the reaction Ru(EtCp)(dmpd)* → Ru(dmpd)* + (EtCp)* on Ru(0001) precovered with 0.6 dmpd per nm² (1.59 nm² cell, dmpd: 2,4-dimethylpentadienyl) was studied in r2SCAN+rVV10//rev-vdW-DF2 (remark: the same calculation in rev-vdW-DF2 missed its lab check on clean surfaces' barriers; DFT didn't follow the whole path; the saddle is mainly another motion than the bond's breaking; it binds differently on the clean surface; the clean surface's value is doubtful), where its difference in gas-referenced transition-state energy between the covered and clean surfaces (covered − clean) equals 0.64 eV.
Within RPBE//rev-vdW-DF2, MoOCl<sub>4</sub>* dissociation to MoOCl<sub>3</sub>* + Cl* on Zn/Mo(110) with 14.3 Zn atoms/nm² (slab area 1.12 × 10⁻¹⁴ cm² per cell) (remark: DFT didn't follow the whole path; it binds differently on the clean surface; the clean surface's value is doubtful) is found to have a difference in gas-referenced transition-state energy between the covered and clean surfaces (covered − clean) of 3.40 eV.
Within rev-vdW-DF2, the surface reaction Rh(CH<sub>2</sub>CHCH<sub>2</sub>)<sub>3</sub>_ads → Rh(CH<sub>2</sub>CHCH<sub>2</sub>)<sub>2</sub>_ads + CH<sub>2</sub>CHCH<sub>2</sub>_ads on Rh(111) with an O precoverage of 5.1 × 10¹⁴ atoms/cm² (slab area 1.57 × 10⁻¹⁴ cm² per cell) (remark: this method missed its lab check on clean surfaces' barriers; the clean surface was searched harder than the layer; only an estimate, as no saddle converged; the clean surface's value is doubtful) is found to have a difference in gas-referenced transition-state energy between the covered and clean surfaces (covered − clean) of 0.04 eV.